DFT results

orthorhombic VW2Si6 (space group #69); r2SCAN; phonon-limited resistivity at 300 K 19.2 μΩ cm
cubic PdGeTe (space group #216); r2SCAN; phonon-limited resistivity at 300 K 29.8 μΩ cm
tetragonal RhRuZrMg (space group #99); r2SCAN; phonon-limited resistivity at 300 K 8.1 μΩ cm
hexagonal Ti5HfN6 (space group #187); r2SCAN; phonon-limited resistivity at 300 K 22.9 μΩ cm